First-principles data

scalar-relativistic LDA run on single gas-phase pair of neutral Se and Kr atoms, lowest potential curve found, separated-atom asymptote set to zero (remark: not checked against measurements) finished: two-body interaction energy at 2.2 Å separation = 0.609 eV, two-body interaction energy at 2.4 Å separation = 0.322 eV, two-body interaction energy at 2.6 Å separation = 0.263 eV, two-body interaction energy at 2.8 Å separation = 0.008 eV, two-body interaction energy at 3 Å separation = -0.088 eV, two-body interaction energy at 3.25 Å separation = -0.110 eV
rev-vdW-DF2 run on reaction Al(EtCp)(CH3)2* → Al(EtCp)(CH3)* + CH3* on Al-terminated RuAl(100) (remark: this method puts whole depositions too far uphill) finished: ΔE_rxn (species adsorbed separately) = 0.16 eV
RPBE//rev-vdW-DF2 run on reaction Rh(chd)* → Rh(cyclo[CH2CHCHCHCHCH])* + H* on Rh(211), chd: 1,3-cyclohexadiene (remark: this method puts whole depositions too far uphill) finished: ΔE_rxn (species adsorbed separately) = -0.31 eV
r²SCAN on r²SCAN+rVV10 geometries run on hydrogenated amorphous silicon carbonitride (SiCN:H) with 39% H (modelled as Si36N22C28H54), one CO molecule, at one cell's lowest site, centred 2.22 Å from the nearest atom of the undisturbed glass, closest contact O to H 2.52 Å (remark: not checked against measurements; the glass is a bond-switching model; for the intact gas, which may also react with the glass) finished: energy of solution from the gas phase (negative if energetically favourable) = 0.02 eV
LAK + Boltzmann transport with a constant mean free path run on LuAlSi [Cmcm], r2SCAN structure, axes a < c < b (remark: the same calculation in r2SCAN missed its lab check; the mean Hall coefficient's sign depends on the scattering that is assumed; so anisotropic that a polycrystal's value can lie far from the mean) finished: ordinary RH at 295 K (H ∥ a, low-field limit, negative if electron-like) = 0.238 ×10⁻¹⁰ m³/C, initial slope dρ_H/dB of the ordinary Hall resistivity for B ∥ b at 295 K (negative if electron-like) = -0.605 ×10⁻¹⁰ m³/C, RH (ordinary, B → 0, B ∥ c, T = 295 K, negative if electron-like) = 5.24 ×10⁻¹⁰ m³/C, orientation-averaged normal Hall coefficient at 295 K (low field, negative for n-type conduction) = 1.62 ×10⁻¹⁰ m³/C
LC-ωPBE-D3(BJ)/SMD//B3LYP-D4 run on the aqueous cleavage of the Ge-H bond of Ge(GeH3)F2-H (a cluster model of germanium) by HF, 3 further explicit waters, etchant at 1 mol/L, associative path (remark: this method missed its lab check) finished: complexation free energy at 25 °C (reactant complex minus separated reactants) = 30.3 kJ/mol, ΔG‡(TS1) vs. separated reactants (Ge–F formation + H transfer, 25 °C) = 29.0 kJ/mol, Gibbs free energy of the intermediate (adduct) relative to the separated reactants at 25 °C = 28.0 kJ/mol, relative Gibbs energy of TS2 (Ge-H cleavage and H transfer, 25 °C, separated reactants = 0) = 124.4 kJ/mol, free energy of the product complex with respect to the isolated reactants at 25 °C = 1.5 kJ/mol
rev-vdW-DF2//r²SCAN+rVV10 run on amorphous TiO₂ with 4.1 OH/nm², reaction O-H* + Hf(NMe2)4 → O-Hf(NMe2)3* + HNMe2 (Hf(NMe2)4 = tetrakis(dimethylamido)hafnium) at a full inhibitor layer of pyridine (bound by pyridine + H* → C5H6N*; 1.4 per nm²), less one molecule per cell,, cell footprint 1.46 nm² (remark: not checked against measurements; from a constrained structure, not a true saddle; one patch of a glass that a learned potential made) finished: ETS relative to the separated reactants = -1.82 eV, transition-state energy relative to the adsorbed state = -0.03 eV, change in transition-state energy on inhibition, inhibited minus uninhibited, most favourable site on each surface = -0.05 eV
HISS run on N occupying the oxygen site in amorphous 5:1:3 In-Ga-Zn oxide, O site originally coordinated by Zn (2.06 Å) and three In (2.09, 2.12, 2.46 Å), EF at the CBM, referenced to ½N₂ and ½O₂ (remark: a learned potential made the glass; not checked against measurements, and a related check on crystals missed; one site in one model) finished: E_form, charge state +1 = 5.84 eV, E_form, charge state -1 = 4.08 eV